{"formula": "GeNbCl5F3", "sg": "P-1", "xc": "G0W0@r²SCAN", "theoretical E_g,dir − E_g (G0W0, no excitonic effects) [eV]": 0.03}
{"formula": "lutetium zinc sulfide Lu2ZnS4", "sg": "Fd-3m", "xc": "G0W0@r²SCAN", "theoretical E_g,dir − E_g (G0W0, no excitonic effects) [eV]": 0.00}